Crystal & Space group & Case & Method & Remark & Substitution energy E$_{sub}$ [eV] \\
\hline
Ti4SnTe8 & R-3m & Se substituting for Te (4-fold site), 1 in 16 & DFT (PBEsol) & - & -0.72 \\
indium gallium selenide (In$_3$GaSe$_4$) & P-6m2 & antimony substitutional on selenium (site 1 of 4), 1 of 24 replaced & vdW-DF2 & doubtful: it includes the strain energy of another functional's geometry & 1.23 \\
Ca3SiO & Imma & Te substituting for Si, 1 in 6 & PET-OMat-S (machine-learned potential) & - & -0.75 \\
titanium phosphide (Ti$_5$P$_3$) & P6$_3$/mcm & vanadium substitutional on titanium (5-fold site), 1 of 20 replaced & HSE06 hybrid DFT & doubtful: the cell isn't fully relaxed & 0.65 \\
Sc2Rh5AlB2 & P4/mbm & P substituting for B, 1 in 8 & HSE06 hybrid DFT & doubtful: it includes the strain energy of another functional's geometry & -0.38 \\
barium silicide (BaSi$_2$) & P4$_3$32 & magnesium substitutional on silicon, 1 of 16 replaced & PET-OMat-S (machine-learned potential) & - & 0.19 \\
Ca2Pt3Cu & R-3m & Co substituting for Cu, 1 in 4 & HSE06 hybrid DFT & - & -0.10 \\
WSn3S5Se3 & Cm & As substituting for S (site 1 of 3), 1 in 10 & HSE06 hybrid DFT & - & 1.12 \\